Simulation summary

r2SCAN meta-GGA predicts that SnSi4 (Imma) has an average DOS within approximately ±0.2 eV of the Fermi level of 0.091 states/eV per atom, a modulus of rigidity (Hill average) of 50.19 GPa, an aggregate Young's modulus Y (VRH) of 125.0 GPa, an isotropic Poisson ratio (VRH) of 0.246, an empirical Vickers hardness estimate of 7.579 GPa and a v_L (polycrystal) of 6.623 km s⁻¹.
DFT (PBEsol) gives MgZr3N (Pmmm) (-2.4% uniaxial strain along [100]) an average DOS within approximately ±0.2 eV of the Fermi level of 0.664 states/eV per atom, a total energy per atom referenced to zero strain of 6.675 meV/atom and a longitudinal stress in uniaxial tension (+) or compression (−) of -4.463 GPa.
PET-OMAD-S (machine-learned potential) predicts that SrTa2O6 (strontium metatantalate) (P-31m) has a bulk modulus K of 98 GPa.
DFT (PBEsol) gives ordered CdSn0.5Si0.5P2 (I-4) (remark: without LO-TO splitting) a highest optical phonon frequency at Γ of 453 cm⁻¹.